When Ag2Al (P2/m) is calculated with PBEsol, the mean atomic volume is 16.1 Å³/atom.
When SrCaMgAsSb (Cmc21) is calculated with PBEsol, the mean atomic volume is 28.7 Å³/atom.
When K2TlVSe4 (I-42m) is calculated with PBEsol, the mean atomic volume is 29.3 Å³/atom.
We ran MACE-MPA-0 (machine-learned potential) on RhNi2Si3 (P4/mmm) and found that its mean atomic volume is 11.8 Å³/atom.